We ran DFT (PBEsol) on Ca2HfMnBi4 [P-4m2] (+0.75% biaxial strain in the (001) plane) and found that its net magnetization is 0.37 μB/atom.
When monoclinic Mn3RuO8 [No. 6] (+1.6% [100] uniaxial strain, lateral dimensions fixed) is calculated with DFT (PBEsol) (remark: not the ground state; doubtful), the net magnetization is 0.58 μB/atom.
We ran DFT-LDA on orthorhombic SnMnCaO4 [No. 74] (+1% uniaxial deformation along [100]) and found that its net magnetization is 0.69 μB/atom.
When CoAuCu [P3m1] (at 7.5 GPa) is calculated with DFT (PBEsol), the net magnetization is 0.00 μB/atom.
We ran revPBE on monoclinic CrMoSi2 [No. 4] (remark: doubtful) and found that its net magnetization is 0.21 μB/atom.
We ran vdW-DF-cx on VReS3Te [P3m1] and found that its net magnetization is 0.10 μB/atom.
When rhombohedral Zn3Cu2O5 [No. 160] is calculated with DFT (PBE), the net magnetization is 0.01 μB/atom.
When Sr2MoCrO6 [P4/mmm] (+2% biaxial strain in the (001) plane, other dimensions held) is calculated with DFT (PBE) (remark: not the ground state), the net magnetization is 0.22 μB/atom.
We ran DFT (r2SCAN) on orthorhombic Fe3C2 [No. 62] and found that its net magnetization is 1.04 μB/atom.
We ran DFT (r2SCAN) on tetragonal SnRh2V [No. 139] (-0.5% isotropic strain within the (001) plane) and found that its net magnetization is 0.46 μB/atom.
We ran DFT (PBE) on cubic Co3IrSc11 [No. 225] and found that its net magnetization is 0.00 μB/atom.
We ran PBE+U on monoclinic FeMnRb6O5 [No. 8] and found that its net magnetization is 0.08 μB/atom.